Simulation summary

an isolated pair of neutral V and Ta atoms (lowest electronic state found) was studied in scalar-relativistic r²SCAN, where its excitation energy from the lowest to the next electron configuration found at 1.6 Å equals 0.48 eV, its excitation energy from the lowest to the next electron configuration found at 1.8 Å equals 0.31 eV and its excitation energy from the lowest to the next electron configuration found at 2 Å equals 0.17 eV.